Calculated properties

r²SCAN+rVV10 run on trimethylsiloxy-functionalized α-cristobalite SiO₂(101) (2.4 OSiMe3 and 2.4 OH per nm²) with adsorbed HfI₄, adsorbed without dissociation, 0.61/nm² (remark: distant slab atoms move, so it may depend on the cell's size; one of several forms of this termination) finished: deformation energy of the surface = 0.04 eV, deformation energy of the adsorbate = 0.01 eV, interaction energy of the deformed adsorbate and surface = -0.60 eV, nonlocal dispersion term of the adsorption energy = -0.50 eV, zero-point energy change on adsorption = 0.01 eV, highest harmonic wavenumber of the adsorbate = 219 cm-1
r²SCAN+rVV10 run on acetylacetone (enol) adsorbed on Si(100)-(2×1), with one Cl on each dimer atom, adsorbed without dissociation, 0.85/nm² finished: deformation energy of the surface = 0.00 eV, deformation energy of the adsorbate = 0.01 eV, interaction energy of the deformed adsorbate and surface = -0.39 eV, nonlocal dispersion term of the adsorption energy = -0.25 eV
r²SCAN+rVV10 run on SiH3(NiPr2) adsorbed on hydroxylated monoclinic HfO2(-111), with 2.3 terminal OH and 2.3 bridging OH per nm², coverage 0.76 per nm², intact finished: deformation energy of the surface = 0.78 eV, deformation energy of the adsorbate = 1.83 eV, interaction energy of the deformed adsorbate and surface = -3.69 eV, nonlocal dispersion term of the adsorption energy = -0.58 eV
r²SCAN+rVV10 run on SiH2 adsorbed on fluorinated α-Al2O3(0001), with 15.3 bridging F per nm², coverage 0.73 per nm², intact (remark: at best metastable, as a reacted form is lower in r2SCAN+rVV10) finished: deformation energy of the surface = 0.03 eV, deformation energy of the adsorbate = 0.00 eV, interaction energy of the deformed adsorbate and surface = -0.35 eV, nonlocal dispersion term of the adsorption energy = -0.14 eV, zero-point energy change on adsorption = 0.08 eV, highest harmonic wavenumber of the adsorbate = 2043 cm-1